Computed values

PET-OMat-S (machine-learned potential) predicts that tetragonal Sn₂PbSSe₂ [I4/mmm, tetragonal] has a cell volume per atom of 27.6 Å3/atom.

HSE06 predicts that cubic InPt [Pm-3m, cubic] has a cell volume per atom of 17.7 Å3/atom.

GGA-PBEsol predicts that orthorhombic ordered EuSe₀.₅S₁.₅ [Imm2, orthorhombic] has a cell volume per atom of 23.3 Å3/atom.

rVV10 predicts that rhombohedral VZrHfSe₆ [R3, rhombohedral] has a cell volume per atom of 24.2 Å3/atom.

GGA-PBEsol gives tetragonal NiRhMo₂ [I4/mmm, tetragonal] a cell volume per atom of 13.6 Å3/atom.

GGA-PBEsol gives Sc2HfIr2 [P-3m1] a cell volume per atom of 19.3 Å3/atom.

PET-OMAD-S (machine-learned potential) gives cubic Os₂TiSi [Fm-3m, cubic] a cell volume per atom of 13.4 Å3/atom.

r²SCAN predicts that Ca2ZnO3 [Immm] has a cell volume per atom of 12.4 Å3/atom.

GGA-PBEsol gives tetragonal AlGaInTe₄ [I-4, tetragonal] a cell volume per atom of 32.3 Å3/atom.

Stillinger-Weber (force field) predicts that ZnCd3Hg2S6 [P1] has a cell volume per atom of 24.0 Å3/atom.

SevenNet-0 (machine-learned potential) gives orthorhombic CuSrO₂ [Cmmm, orthorhombic] a cell volume per atom of 13.6 Å3/atom.

PBEsol+D3(BJ) gives trigonal InBPSb [P3m1, trigonal] a cell volume per atom of 20.7 Å3/atom.

r²SCAN predicts that orthorhombic AlIrMo [Imma, orthorhombic] has a cell volume per atom of 14.7 Å3/atom.

MEAM (force field) predicts that MnFe3CoNi [P4mm] has a cell volume per atom of 11.7 Å3/atom.

rVV10 predicts that rhombohedral GeTiTe₃ [R-3, rhombohedral] has a cell volume per atom of 29.4 Å3/atom.

GGA-PBEsol gives tetragonal ordered SnTe₀.₅Se₀.₅ [P4/mmm, tetragonal] a cell volume per atom of 28.7 Å3/atom.

HSE06 predicts that orthorhombic In₂AlCo₃Ir₃Hf₃ [Imm2, orthorhombic] has a cell volume per atom of 16.0 Å3/atom.

N12 gives orthorhombic ordered InAs₀.₅Sb₀.₅ [Pmc2₁, orthorhombic] a cell volume per atom of 31.3 Å3/atom.

r²SCAN gives tetragonal IrCs₂Cl₄IBr [I4mm, tetragonal] a cell volume per atom of 32.5 Å3/atom.

r2SCAN+rVV10 gives orthorhombic ordered Mo₀.₅W₀.₅Se₃ [Amm2, orthorhombic] a cell volume per atom of 24.4 Å3/atom.

r²SCAN gives cubic Mo₃TaC₄ [Pm-3m, cubic] a cell volume per atom of 10.6 Å3/atom.

vdW-DF3-opt2 predicts that monoclinic HgZnCd₄S₆ [Cm, monoclinic] has a cell volume per atom of 24.5 Å3/atom.

HSE06 gives cubic Ni₄TiZr₃Ge₄ [P-43m, cubic] a cell volume per atom of 16.2 Å3/atom.

GGA-PBEsol gives chalcopyrite AlLiTe₂ a cell volume per atom of 29.5 Å3/atom.

HSE06+D3 gives CaOCl [C2/m] a cell volume per atom of 19.9 Å3/atom.

r2SCAN+rVV10 gives TiNbMnRu [F-43m] a cell volume per atom of 14.3 Å3/atom.

CHGNet 0.3.0+D3(BJ) (machine-learned potential) gives orthorhombic ZnLiCl₃ [Cmc2₁, orthorhombic] a cell volume per atom of 21.8 Å3/atom.

GGA-PBEsol gives cubic Fe₄Co₈SiGe₃ [Pm-3m, cubic] a cell volume per atom of 11.1 Å3/atom.

GGA-PBEsol predicts that orthorhombic AgIrMoW [Pmm2, orthorhombic] has a cell volume per atom of 15.2 Å3/atom.

PET-OMat-S (machine-learned potential) gives triclinic ZrHf₅B₃N₂ [P1, triclinic] a cell volume per atom of 14.3 Å3/atom.

PET-MAD-S 1.6 (machine-learned potential) predicts that orthorhombic AgFrS [Cmcm, orthorhombic] has a cell volume per atom of 36.3 Å3/atom.

GGA-PBEsol predicts that trigonal SnPt₃Sc₂ [P-3m1, trigonal] has a cell volume per atom of 17.4 Å3/atom.